Calculated properties

Formula & Symmetry & System & measured & Theory & Remark & Result \\
\hline
YAgS2O8 & C2/m, monoclinic & with the lattice vectors of AgInS2O8 & - & r²SCAN0 & - & strong optical absorption onset E_onset at 10 μm⁻¹ 9.136 eV; reflectivity at 589 nm 5.295 %; refractive index at 589 nm 1.598; Im(ñ) at 589 nm 0.000; refractive index at 193 nm 1.725; Im(ñ) at 193 nm 0.000 \\
ZnAg2SiO4 & I-4, tetragonal & - & - & BEEF-vdW & - & strong optical absorption onset E_onset at 10 μm⁻¹ 3.623 eV; reflectivity at 589 nm 12.67 %; refractive index at 589 nm 2.085; Im(ñ) at 589 nm 0.183; refractive index at 193 nm 2.153; Im(ñ) at 193 nm 0.684 \\
K6OSe2 & P-3m1, trigonal & sheared by +4.5% between the [1-100] and [0001] axes & - & LDA & - & strong optical absorption onset E_onset at 10 μm⁻¹ 2.720 eV; reflectivity at 589 nm 16.18 %; refractive index at 589 nm 2.323; Im(ñ) at 589 nm 0.208; refractive index at 193 nm 0.925; Im(ñ) at 193 nm 1.165 \\
InAl5P2As4 & P3m1, trigonal & - & - & PBEsol & - & strong optical absorption onset E_onset at 10 μm⁻¹ 2.530 eV; reflectivity at 589 nm 33.86 %; refractive index at 589 nm 3.777; Im(ñ) at 589 nm 0.147; refractive index at 193 nm 1.120; Im(ñ) at 193 nm 2.591 \\
SnGeO2 & Pc & +0.5% biaxial strain in the (010) plane & - & r²SCAN+rVV10 & - & strong optical absorption onset E_onset at 10 μm⁻¹ 3.198 eV; reflectivity at 589 nm 21.09 %; refractive index at 589 nm 2.699; Im(ñ) at 589 nm 0.002; refractive index at 193 nm 1.646; Im(ñ) at 193 nm 1.282 \\
ZnSiP2 (zinc silicon phosphide) & Pna21, orthorhombic & +0.75% [100] uniaxial strain & unstrained ZnSiP2 (I-42d): refractive index 3.06 (at 900 nm, in the basal plane, 300 K) & r2SCAN & - & strong optical absorption onset E_onset at 10 μm⁻¹ 2.947 eV; reflectivity at 589 nm 30.81 %; refractive index at 589 nm 3.495; Im(ñ) at 589 nm 0.001; refractive index at 193 nm 1.729; Im(ñ) at 193 nm 2.740 \\
AgMg2O6I & R3, rhombohedral & - & - & SCAN & - & strong optical absorption onset E_onset at 10 μm⁻¹ 4.119 eV; reflectivity at 589 nm 12.62 %; refractive index at 589 nm 2.092; Im(ñ) at 589 nm 0.128; refractive index at 193 nm 2.012; Im(ñ) at 193 nm 0.403 \\
B4BiAsSb2 & Amm2, orthorhombic & (001)-plane biaxial strain: -0.8% & - & PBEsol & - & strong optical absorption onset E_onset at 10 μm⁻¹ 2.579 eV; reflectivity at 589 nm 36.94 %; refractive index at 589 nm 4.097; Im(ñ) at 589 nm 0.083; refractive index at 193 nm 1.517; Im(ñ) at 193 nm 3.276 \\
AgGaSe2 (AGSe) & P42/m, tetragonal & - & AgGaSe2 (chalcopyrite, I-42d): refractive index 2.57 & PBEsol & - & strong optical absorption onset E_onset at 10 μm⁻¹ 2.745 eV; reflectivity at 589 nm 22.73 %; refractive index at 589 nm 2.822; Im(ñ) at 589 nm 0.000; refractive index at 193 nm 1.933; Im(ñ) at 193 nm 2.012 \\
BiAuO2 & P63/mmc, hexagonal & - & - & N12-SX & - & strong optical absorption onset E_onset at 10 μm⁻¹ 3.431 eV; reflectivity at 589 nm 18.57 %; refractive index at 589 nm 2.514; Im(ñ) at 589 nm 0.000; refractive index at 193 nm 2.375; Im(ñ) at 193 nm 1.792 \\
BaPb2Te3 & P-3m1 & - & - & DD-r²SCANH & - & strong optical absorption onset E_onset at 10 μm⁻¹ 2.374 eV; reflectivity at 589 nm 39.04 %; refractive index at 589 nm 4.330; Im(ñ) at 589 nm 0.075; refractive index at 193 nm 0.910; Im(ñ) at 193 nm 1.215 \\
GaZn2AgO4 & Fmm2, orthorhombic & - & - & r2SCAN & - & strong optical absorption onset E_onset at 10 μm⁻¹ 2.958 eV; reflectivity at 589 nm 12.87 %; refractive index at 589 nm 2.073; Im(ñ) at 589 nm 0.271; refractive index at 193 nm 2.011; Im(ñ) at 193 nm 0.584 \\
InSbSSe2 & P3m1, trigonal & uniaxial strain ∥ [11-20]: +1%, transverse dimensions constant & - & M05-2X & - & strong optical absorption onset E_onset at 10 μm⁻¹ 3.628 eV; reflectivity at 589 nm 27.11 %; refractive index at 589 nm 3.173; Im(ñ) at 589 nm 0.000; refractive index at 193 nm 2.319; Im(ñ) at 193 nm 3.423 \\
NiAs-type BaO & P63/mmc & - & BaO (Fm-3m): refractive index 1.98 (at 589 nm, made by fusion) & HSE06 & - & strong optical absorption onset E_onset at 10 μm⁻¹ 5.133 eV; reflectivity at 589 nm 10.84 %; refractive index at 589 nm 1.982; Im(ñ) at 589 nm 0.000; refractive index at 193 nm 2.330 \\
Pb2TlKBr6 & R3, rhombohedral & - & - & sX-LDA & - & strong optical absorption onset E_onset at 10 μm⁻¹ 3.409 eV; reflectivity at 589 nm 14.49 %; refractive index at 589 nm 2.230; Im(ñ) at 589 nm 0.000; refractive index at 193 nm 1.435; Im(ñ) at 193 nm 1.406 \\
alpha-tungsten(VI) oxide & P4/ncc, tetragonal & - & WO3 (P21/c): refractive index 2.3 & HSE06 & doubtful: the cell's symmetry or starting geometry may have kept it from a lower structure & strong optical absorption onset E_onset at 10 μm⁻¹ 2.952 eV; reflectivity at 589 nm 21.15 %; refractive index at 589 nm 2.703; Im(ñ) at 589 nm 0.006; refractive index at 193 nm 1.762; Im(ñ) at 193 nm 2.108 \\